Simulation summary

Within r²SCAN+rVV10, the Ni_Au defect in Rh3AuZn4 (space group Pmmm, No. 47) (1 in 4) is found to have an energy of substitution of 0.24 eV. The Ir_Ru defect in Sr2CaRuO6 (space group P21/c, No. 14) (1 in 4) was studied in r2SCAN, where its energy of substitution equals 0.50 eV. Within r2SCAN, the As_Se defect in rock-salt tin selenide (space group Fm-3m, No. 225) (1 in 16) (remark: doubtful) is found to have an energy of substitution of 0.87 eV. Within HSE06, Nb substituting for W in WMoPd4 (space group P4/mmm) (1 in 9) (remark: doubtful: it includes the strain energy of another functional's geometry) is found to have an energy of substitution of -1.13 eV. Within r2SCAN, S substituting for C (site 2 of 5) in SiC (space group P3m1) (1 in 20) (remark: doubtful: the cell, or its vacuum, may be too small for this result) is found to have an energy of substitution of 2.67 eV. Within r2SCAN, the Zr_Hf defect in Hf3N (space group R-3c, No. 167) (1 in 24) is found to have an energy of substitution of 0.00 eV. The W_Ta defect in ScGe2TaO8 (space group I-4, No. 82) (1 in 4) was studied in HSE06, where its energy of substitution equals 4.04 eV. The Al_Co defect in a sheet of CoPtSe4 (1 in 6) was studied in BLYP (remark: doubtful: it includes the strain energy of another functional's geometry), where its energy of substitution equals -1.93 eV. The Bi_Cd defect in wurtzstannite copper cadmium germanium sulfide (1 in 4) was studied in HSE06 (remark: doubtful: it includes the strain energy of another functional's geometry), where its energy of substitution equals 2.43 eV. Zr substituting for Ta (site 1 of 2) in Ta3Nb4 (space group I4/mmm) (1 in 15) was studied in PET-OMat-S (machine-learned potential), where its energy of substitution equals 0.33 eV. Within r²SCAN+SOC, the Rb_Ba defect in BaPt2In (space group P63/mmc, No. 194) (1 in 8) is found to have an energy of substitution of 1.85 eV. Within optPBE-vdW, the Nb_Ti defect in titanium diselenide (space group C2/m, No. 12) (1 in 12) (remark: doubtful: it includes the strain energy of another functional's geometry) is found to have an energy of substitution of 1.00 eV. Within AM05, the Au_Ni defect in CaYNi4Si4 (space group Cmmm, No. 65) (1 in 12) (remark: doubtful: it includes the strain energy of another functional's geometry) is found to have an energy of substitution of 0.67 eV. Within PBEsol, the Ti_V defect in HfVGa (space group Imma, No. 74) (1 in 12) (remark: doubtful: it relaxed to a cell whose proportions differ from the given one's by over 8%) is found to have an energy of substitution of -0.04 eV. Within PBEsol, the Se_Te defect (next to 3 Cd and 1 Zn) in Cd5ZnTe6 (space group I222, No. 23) (1 in 12) is found to have an energy of substitution of -0.29 eV. The Ga_Cd defect in potassium cadmium trichloride (space group Imma, No. 74) (1 in 6) was studied in SCAN+rVV10 (remark: doubtful: it includes the strain energy of another functional's geometry), where its energy of substitution equals 1.34 eV. Within r2SCAN, Zr substituting for Sc in Cs2ScCl5 (space group P4/mmm) (1 in 4) is found to have an energy of substitution of 2.03 eV. The Ga_Hg defect (site 1 of 3) in MgHg3Zn2Te6 (space group P3m1, No. 156) (1 in 9) was studied in HSE06 (remark: doubtful: it includes the strain energy of another functional's geometry), where its energy of substitution equals 0.48 eV. Within HSE06, the Pt_Sn defect in stannite copper cadmium tin sulfide (1 in 5) (remark: doubtful: it includes the strain energy of another functional's geometry) is found to have an energy of substitution of 2.54 eV. The N_C defect (site 1 of 6) in TiHf4NbC6 (space group P3m1, No. 156) (1 in 24) was studied in PBEsol, where its energy of substitution equals -2.36 eV. Within PBEsol, Ga substituting for Nb in Sr2AlNbO6 (space group Fm-3m) (1 in 4) (remark: doubtful) is found to have an energy of substitution of 7.26 eV. Within MACE-MPA-0 (machine-learned potential), the Pb_Ga defect in Ti3Ga2O (space group P4132, No. 213) (1 in 8) is found to have an energy of substitution of 2.11 eV. Within PBEsol, Y substituting for La in SrLaAgSe3 (space group C2/m) (1 in 6) is found to have an energy of substitution of 0.09 eV. In substituting for Pd (12-fold site) in PdNi2Ge2 (space group P1) (1 in 6) was studied in r²SCAN+SOC (remark: doubtful: it includes the strain energy of another functional's geometry), where its energy of substitution equals 1.56 eV. Within HSE06, the Al_Se defect in α-BiSeO3Cl (1 in 4) is found to have an energy of substitution of -2.16 eV. The Cd_Sn defect in Zr4NiSn (space group P4/mcc, No. 124) (1 in 4) was studied in r2SCAN, where its energy of substitution equals 1.30 eV. The Ga_Si defect (site 2 of 3) in Ca2Ir3PtSi4 (space group C222, No. 21) (1 in 12) was studied in PBEsol, where its energy of substitution equals 0.58 eV. Within rVV10, the Cd_Bi defect in BiSb5Te9 (space group P3m1, No. 156) (1 in 4) (remark: doubtful) is found to have an energy of substitution of 0.26 eV. Within optB88-vdW, Lu substituting for Sn in Ni3Sn (space group P63/mmc) (1 in 6) is found to have an energy of substitution of -1.37 eV. Bi substituting for Si in Ir3Si (space group I4/mcm) (1 in 8) was studied in PBEsol, where its energy of substitution equals 4.22 eV. Within r2SCAN, N substituting for C (next to 1 Al and 3 W) in WAlC2 (space group P3m1) (1 in 18) is found to have an energy of substitution of -1.32 eV. In substituting for Si in Sc5Si3 (space group P63/mcm) (1 in 12) was studied in HSE06 (remark: doubtful: it includes the strain energy of another functional's geometry), where its energy of substitution equals 1.34 eV.